With hybrid DFT (HSE06), we obtain for In-Ga-Zn-O in the amorphous phase, cation composition In:Ga:Zn = 1:4:1 (remark: a learned potential made the glass) an In character of the lowest unoccupied state of 14 %, a Ga character of the lowest unoccupied state of 26 %, a Zn character of the lowest unoccupied state of 7 % and an O character of the lowest unoccupied state of 52 %.